| Crystal | Space group | Case | Functional | WF [eV] |
|---|---|---|---|---|
| Y<sub>3</sub>GaN | Pm-3m | (210) surface plane | r2SCAN+rVV10 | 3.32 |